Simulation summary

formula  symmetry  case  method  remark  result
gaseous B(OEt)3  -  name: triethoxyborane (TEB)  ωB97M-V//ωB97X-D3(BJ)  -  O 2p share of the orbital emptied by vertical ionization 73 %; C 2p share of the orbital emptied by vertical ionization 17 %; H 1s share of the orbital emptied by vertical ionization 7 %; root-mean-square radius of the orbital emptied by vertical ionization 2.0 Å
cyclo[CH(CH2CH3)CH2CH2CH2CH2CH2] adsorbed on Mo(321)  -  -  rev-vdW-DF2  -  zero-point energy change on adsorption -0.04 eV; net Bader charge on the adsorbate -0.12 e; work function change on adsorption (one adsorbate per 1.11 nm²) -0.80 eV; highest harmonic wavenumber of the adsorbate 3014 cm-1
nitrogen incorporated in place of oxygen in an amorphous oxide of In, Ga and Zn in the atomic ratio 2:1:2  -  at an O site originally bonded to Zn at 1.98 Å, In at 2.08 Å, In at 2.09 Å  HISS  a learned potential made the glass; not checked against measurements, and a related check on crystals missed; one site in one model  transition level below conduction band (+1/-1) 1.14 eV; transition level above valence band (+1/-1) 2.00 eV
amorphous mixed oxide of indium, gallium and zinc in the atomic proportions 4:2:3  -  O atom (neighbours Ga at 1.86 Å (which has 4 O), Ga at 1.94 Å (6 O), Zn at 1.98 Å (4 O), In at 2.40 Å (6 O); 3.49 Å from the defect) at interstitial H (charge -1; as H on metal; nearest metals Zn at 1.7 Å, In at 2.0 Å, Ga at 2.5 Å, Zn at 3.0 Å and In at 3.1 Å)  LAK on r2SCAN geometries  such values missed their lab check; a learned potential made the glass; usually not the lowest form at this charge; includes a lasting rearrangement of the glass  quadrupole coupling C_Q of ¹⁷O -2.22 MHz; field-gradient asymmetry η 0.78
Ag₂Lu  I4/mmm, no. 139  r2SCAN structure  r2SCAN meta-GGA  -  product ρλ of resistivity and mean free path (constant mean free path, along a) 15.8 ×10⁻¹⁶ Ω m²; product ρλ of resistivity and mean free path (constant mean free path, along c) 16.6 ×10⁻¹⁶ Ω m²; product ρλ of resistivity and mean free path (constant mean free path, from the conductivity's mean over directions) 16.1 ×10⁻¹⁶ Ω m²
an O vacancy with added H near the interface of amorphous HfO2 on amorphous InGa3Zn2O8  -  0.7 Å into the amorphous InGa3Zn2O8 from interface 1  r2SCAN meta-GGA  one site in one model; a nearby site is lower; a lower state of another sort isn't counted; a lower structure may be missing; the passivant doesn't stay bonded at the defect; its depth differs with its charge; not checked against measurements  binding energy (positive if bound) relative to interstitial H 4.9 Å into the amorphous InGa3Zn2O8 (Fermi level at the VBM of amorphous InGa3Zn2O8) 0.13 eV; binding energy (positive if bound) relative to interstitial H 4.9 Å into the amorphous InGa3Zn2O8 (Fermi level at mid-gap of amorphous InGa3Zn2O8) 0.13 eV; binding energy (positive if bound) relative to interstitial H 4.9 Å into the amorphous InGa3Zn2O8 (Fermi level at the CBM of amorphous InGa3Zn2O8) 0.13 eV
a-InGaZnO₄  -  O atom (bonded to 2 In and 1 Ga; 2.86 Å from the defect) at an O vacancy (charge +2; the missing O was bonded to 3 In; nearest metals In at 2.1 Å, In at 2.2 Å, In at 2.2 Å, Zn at 3.0 Å and In at 3.2 Å)  r2SCAN meta-GGA  not checked against measurements; a learned potential made the glass; without the cell's charged background, about 0.2 eV higher per unit of positive charge; with the core hole its sign may differ  initial-state O 1s binding-energy shift (relative to its element's mean in the defect-free film) -0.09 eV; initial-state O 1s binding-energy shift (relative to the same atom without the defect) 0.11 eV
thermal atomic layer deposition of NiSi on the Ni/Si-terminated NiSi(111) surface using Ni(iPr-DAD)2 followed by SiH₂Cl₂  -  doses: 10 Pa for 2 s then 100 Pa for 10 s, with 5 s purges, iPr-dad: 1,4-diisopropyl-1,4-diazabutadiene  a mean-field microkinetic model on rev-vdW-DF2 (worse than guessing on published processes)  this model missed its lab check; growth from the precursor alone may be false; the model has no sink for the precursor's carbon, so any that stays limits growth; some by-products' volatility is assumed; no growth of NiSi, with solid C favoured; that may be false, as this functional puts deposition too far uphill; not yet steady  net Ni growth per cycle (400 °C) 0.011 atoms/nm²; net Si growth per cycle (400 °C) 0.033 atoms/nm²
Pt₂Si  I4/mmm, no. 139  silicon-on-platinum antisite  PBEsol + dilute-defect thermodynamics with r2SCAN vibrations  not checked against measurements  log10 of the equilibrium concentration per lattice site at 400 °C (stoichiometric crystal) -19.8; log10 of the equilibrium concentration per lattice site at 400 °C (0.2 at.% excess Pt) -31.4; log10 of the equilibrium concentration per lattice site at 400 °C (0.2 at.% excess Si) -2.7
isolated neutral Se–Hg atom pair  -  lowest electronic state found, classical scattering by the repulsive part of the potential, by centre-of-mass energy  scalar-relativistic r2SCAN  not checked against measurements  momentum-transfer cross section (at 100 eV) 4.94 Å²; momentum-transfer cross section (at 300 eV) 3.24 Å²; momentum-transfer cross section (at 1000 eV) 1.86 Å²; momentum-transfer cross section (at 3000 eV) 1.02 Å²
TiSi  Pnma, no. 62  free-standing [100] nanowire (d = 0.59 nm), 12 atoms per repeat, as Ti6Si6  RPBE on rescaled r2SCAN geometries  partly reconstructed from the ideal cut  density of states at the Fermi level (broadened, with the Fermi level inside its gap) 0.120 states/(eV atom)
amorphous Al2O3 with 7.2 OH per nm²  -  surface Al atom (bonded to 4 O, and to N of the adsorbate; 1.7 Å below the adsorbate-free surface's top heavy atom) beside intact adsorbed trimethyl(pyrrolidino)silane, coverage 0.90 per nm²  HSE06 ΔSCF on r2SCAN+rVV10 geometries  its lab check passed, but had no case like this; one small patch, and a learned potential made the glass; the surface is metastable, as it has a lower form; its calibration, in a metal, may not carry over; a bond of the surface opens  core-level Al 2p3/2 binding energy (from the vacuum level of the adsorbate-free surface, calibrated to one measured line) 79.96 eV
amorphous In-Ga-Zn oxide (In:Ga:Zn = 2:2:1)  -  14 Zn atoms, defect-free, quenched sample 5  LAK on r2SCAN geometries  such values missed their lab check; a learned potential made the glass  mean size of the quadrupole coupling C_Q of ⁶⁷Zn (over all) 17.3 MHz; mean size of the quadrupole coupling C_Q of ⁶⁷Zn (over the 12 bonded to 4 O) 18.1 MHz
the reaction BOC(CH3)(CHC(CH3)(O))* → acac* + B* on Ru(10-11)  -  acac: acetylacetonate  r2SCAN+rVV10//rev-vdW-DF2  the same calculation in rev-vdW-DF2 missed its lab check; the barrier may be too low, as DFT didn't follow the whole path  activation barrier from the adsorbed reactant 0.97 eV
a-InZnO (In:Zn = 1:2)  -  In atom (bonded to 5 O; 3.27 Å from the defect) at an O vacancy holding one H (charge -1; as H on metal; the missing O was bonded to 4 In; nearest metals In at 1.9 Å, In at 2.2 Å, In at 2.3 Å, In at 2.7 Å and Zn at 2.9 Å)  r2SCAN meta-GGA  such values missed their lab check, which had only other elements; a learned potential made the glass; it may ionize in a larger cell; metals trap two of the electrons, and in HSE06 such forms are almost never as stable as charge +1  quadrupole coupling C_Q of ¹¹⁵In -205 MHz; field-gradient asymmetry η 0.42
oxidation of SiH₂(OH)-Si(GeH₃)₃ (a cluster analogue of SiGe) at its Si-Si linkage by H₂O₂ in aqueous media  -  3 further explicit waters, etchant at 1 mol/L, multistep oxidation  ωB97M-V/SMD//B3LYP-D4  this method missed its lab check  electronic energy of the product complex relative to the separated reactants -552.6 kJ/mol
bare Rh(111)  -  C atom (in C4H4S; bonded to H, C and S, and to Rh of the surface) of reacted thiophene (rearranged), coverage 1.01 per nm²  PBEsol ΔSCF on r2SCAN+rVV10 geometries  not checked against measurements; other products may be lower  core-level C 1s binding-energy shift (relative to C bonded to H, C and S in gaseous thiophene, after adding the adsorbate-free surface's work function) -1.30 eV
intermediate in the aqueous cleavage of the Si-O bond of Si(CH3)2(OSi(CH3)3)-OSi(CH3)3 by OH⁻  -  3 further explicit waters, etchant at 1 mol/L, associative path; at this point: adduct  ωB97M-V/SMD//B3LYP-D4  -  Si-O Wiberg bond order (bond to the leaving group) 0.49; intrinsic atomic orbital charge on the central Si 1.63 e; intrinsic atomic orbital charge on the leaving O -1.00 e
gas-phase dissociative ionization e⁻ + MoF5(SMe) → MoF4(SMe)⁺ + F + 2 e⁻  -  -  ωB97M-V//ωB97X-D3(BJ)  not checked against measurements  thermochemical threshold energy at 0 K 12.29 eV
second intermediate in the aqueous cleavage of the Si-O bond of SiF3-OSi(OH)3 (a cluster model of SiO2) by H3PO4 with H3O⁺  -  3 further explicit waters, etchant at 1 mol/L, its parts already together, associative path; at this point: adduct  B3LYP-D4/C-PCM  -  Si-O distance (bond to the leaving group) 1.736 Å
a free-standing (100) film of 6 cation layers cut from antipolar orthorhombic (Pbca) ZrO2  -  indexed on a 10.1 × 5.3 × 5.1 Å cell, in-plane lattice relaxed, with areas as cut, bare  one-shot HSE06 on r2SCAN+rVV10 orbitals and geometries  this method missed its lab check; the k-mesh can miss a band edge  ionisation energy (from the bulk band edge, mean of both faces) 8.62 eV
α-cristobalite SiO2(101) with 4.9 Cl per nm²  -  etch step (*O)3SiCl + HF(g) + NH3(g) → (*O)3SiF + HCl(g) + NH3(g) (HF replacing Cl, with NH3 as the proton's relay), 1.63 nm² cell  transition-state theory on rev-vdW-DF2//r2SCAN+rVV10  r2SCAN+rVV10 missed its lab check on barriers; the products lie above the transition state  log10 of the rate constant of crossing the barrier in s⁻¹ (from the adsorbed state, 25 °C) 5.6; log10 of the rate constant of crossing the barrier in s⁻¹ (from the adsorbed state, 250 °C) 7.7; log10 of the rate constant of crossing the barrier in s⁻¹ (from the adsorbed state, 600 °C) 8.9
4H-SiC  P6₃mc, no. 186  chromium-for-silicon substitution, on the quasi-cubic site of Si, net spin 3 μB at charge -1 and 4 μB at charge -2  HSE06 hybrid DFT  such values missed their lab check  emission width at 0 K (hole capture at charge -2) 0.40 eV
unsupported 6-cation-layer (010) slab cleaved from ferroelectric o-Hf₀.₅Zr₀.₅O₂ (Pca21)  -  polar axis c, Hf and Zr in alternate planes, with 1 × (O replaced by NH) on each face per 27 Å² cell  r2SCAN+rVV10  not checked against measurements; sensitive to the arrangement of H  mean bond length of NH bound to 2 cations (at the face with the lower vacuum level) 2.15 Å; mean Bader charge of NH bound to 2 cations (at the face with the lower vacuum level) -1.18 e; mean bond length of O bound to 2 cations (at the face with the lower vacuum level) 2.03 Å; mean Bader charge of O bound to 2 cations (at the face with the lower vacuum level) -1.28 e; mean bond length of O bound to 3 cations (at the face with the lower vacuum level) 2.11 Å; mean Bader charge of O bound to 3 cations (at the face with the lower vacuum level) -1.33 e
bare W(110)  -  reaction Mo(NtBu)2(NMe2)2 → Mo(NtBu)2(NMe2)* + NMe2* (Mo(NtBu)2(NMe2)2 = bis(tert-butylimido)bis(dimethylamido)molybdenum) at a full inhibitor layer of bis(dimethylamino)dimethylsilane (bound by SiMe2(NMe2)2 → SiC4H12N* + C2H6N*; 1.3 per nm²), 1.48 nm² cell  optB88-vdW//r2SCAN+rVV10  not checked against measurements; a product has no bond to the surface, and might desorb; the inhibitors move aside, over an unknown barrier  reaction energy (from the separated reactants to the adsorbed products) 0.08 eV
isolated neutral Ni–Sb atom pair  -  lowest electronic state found, relative to the separate atoms  scalar-relativistic r2SCAN  not checked against measurements  interaction energy (2.2 Å apart) -2.050 eV
reaction IrO* → Ir* + O* on Ir(111) precovered with 7.8 O per nm²  -  1.03 nm² cell  harmonic transition-state theory on rev-vdW-DF2  this method missed its lab check on clean surfaces' barriers; may be too fast, as any rise to the separated fragments isn't counted  log10 of the forward rate constant in s⁻¹ (200 °C) -13.3; log10 of the forward rate constant in s⁻¹ (300 °C) -8.8; log10 of the forward rate constant in s⁻¹ (400 °C) -5.6
clean TiN(100) surface  -  tricarbonyl(trimethylenemethane)ruthenium adsorbed on a full inhibitor layer of bis(dimethylamino)dimethylsilane (bound by SiMe2(NMe2)2 → SiC4H12N* + C2H6N*; 1.1 per nm²), 1.78 nm² cell, gas at 10 Pa  transition-state theory on r2SCAN+rVV10  not checked against measurements; its electronic state is in doubt; with estimated vibrations  log10 of the equilibrium fractional coverage by the intact molecule, ignoring reactions (250 °C) -6.1
isolated neutral K–Bi atom pair  -  lowest electronic state found, relative to the separate atoms  scalar-relativistic PBE0  not checked against measurements; lacks spin-orbit coupling, which matters here  interaction energy (3 Å apart) -0.931 eV
rutile SnO₂  -  oxygen divacancy, charge +2, atom: O with 3 Sn at 2.04 to 2.09 Å, 2.8 Å from the defect  r2SCAN meta-GGA  the vacancy's electrons may be shared out unevenly  Bader charge of O (ground state) -1.27 e; change in the Bader charge of O (from the perfect crystal) 0.02 e
dangling bond on an N atom bonded to three Ga, near the Al₂O₃–GaN(0001) interface  -  1.1 Å into the GaN from interface 2, the N face, (000-1), of GaN against Al2O3, total charge 0, reaction: N-H + H′2 → N-H′ + HH′  HSE06 + transition-state theory with a kT/h prefactor  one path at one site in one model; not checked against measurements  log10 of the zero-point-corrected forward rate per second (at 125 °C) -9.4; log10 of the zero-point-corrected forward rate per second (at 400 °C) -0.1; log10 of the zero-point-corrected reverse rate per second (at 125 °C) -9.4; log10 of the zero-point-corrected reverse rate per second (at 400 °C) -0.1
amorphous mixed oxide of indium, gallium and zinc in the atomic proportions 1:1:4  -  O atom (bonded to 1 In, 1 Ga and 2 Zn; 3.22 Å from the defect) at an O vacancy (charge 0; the missing O was bonded to 1 Ga and 2 Zn; nearest metals Ga at 1.5 Å, Zn at 1.7 Å, Zn at 1.7 Å, Zn at 3.4 Å and Zn at 3.4 Å)  r2SCAN meta-GGA  not checked against measurements; a learned potential made the glass; with the core hole its sign may differ  initial-state O 1s binding-energy shift (relative to its element's mean in the defect-free film) -0.23 eV; initial-state O 1s binding-energy shift (relative to the same atom without the defect) 0.10 eV